crystal & case & method & result \\
\hline
C & B substituting for C in a sheet, under +2% of biaxial strain in its plane, 5.56% B & DFT (PBEsol) & thickness t measured between outermost atomic centres 0.000 angstrom; average nearest-neighbor distance at the 3-coordinate dopant site 1.508 angstrom; relative variation of the area per atom 0.000 % \\
GaSBr & As replacing S in a sheet, 12.5% As doping & DFT (PBEsol) & thickness t measured between outermost atomic centres 5.863 angstrom; average nearest-neighbor distance at the 4-coordinate dopant site 2.532 angstrom; relative variation of the area per atom -0.798 % \\